DFT results

When Cs2Sb3As3Te (P-1, #2) is calculated with r²SCAN+rVV10, the modulus of rigidity (G) is 5 GPa and the Young's modulus of elasticity is 13 GPa.
We ran DFT (r2SCAN) on CdGa4O7 (C2/c, #15) and found that its mean atomic volume is 13.2 Å³ per atom.
When Mn3Fe3Ge2 (P-6m2, #187) is calculated with DFT (r2SCAN), the mean E_vac for a set of vacancies is 0.92 eV.
We ran DFT (r2SCAN) on MnCo2Al4 (R-3m, #166) and found that its mean atomic volume is 13.2 Å³ per atom.